Computed values

HSE06 with spin-orbit coupling predicts that CsCuZrTe3 (Cmcm, no. 63) has a HSE06+SOC band gap of 0.00 eV. HSE06 with spin-orbit coupling predicts that Ba2AcNbO6 (P2_1/c, no. 14) has a HSE06+SOC band gap of 4.52 eV, a HSE06 spin splitting at the valence band maximum of 0.000 meV, a HSE06 valence-band-edge Rashba constant of 0.00 eV Å, a HSE06 spin splitting at the conduction band minimum of 0.000 meV, a CBM Rashba splitting coefficient calculated with HSE06 of 0.00 eV Å and a HSE06 VBM valley splitting of 0.000 meV.